NaAg2AsO4 (I-42m), (100) surface, d_slab = 12.3 Å | DFT (r2SCAN) | E_surf 0.73 J m-2
CrB-type LaGa, (100) surface, d_slab = 4.5 Å | DFT (r2SCAN) | E_surf 1.02 J m-2